First-principles data

ordered AlP0.4As0.6 (I-4m2); r2SCAN; density 3.194 g/cm³; ⟨dNN⟩ 2.418 Å; a 3.960 Å; length of lattice vector c 27.95 Å; mean Al-site bond distance (CN = 4) 2.424 Å
Al4NP3 (R3m); r2SCAN; density 2.499 g/cm³; ⟨dNN⟩ 2.187 Å; a 3.686 Å; length of lattice vector c 36.39 Å; mean first-shell distance at the Al site 2.257 Å